- tantalum (Im-3m), Ar at a vacancy trap site, vacancies in equilibrium, under 1 bar of Ar, if no compound forms: PBEsol on rescaled r2SCAN geometries (remark: not checked against measurements) log₁₀ solubility of Ar (Ar/host atomic ratio) at 100 °C -101.4, log₁₀ solubility of Ar (Ar/host atomic ratio) at 400 °C -58.7, log₁₀ solubility of Ar (Ar/host atomic ratio) at 800 °C -38.8
- iridium (Fm-3m), interstitial Ar (Ar_i), under 1 bar of Ar, if no compound forms: r²SCAN (remark: not checked against measurements; the small cell strains the interstitial, raising its energy) log₁₀ solubility of Ar (Ar/host atomic ratio) at 100 °C -219.9, log₁₀ solubility of Ar (Ar/host atomic ratio) at 400 °C -125.1, log₁₀ solubility of Ar (Ar/host atomic ratio) at 800 °C -81.1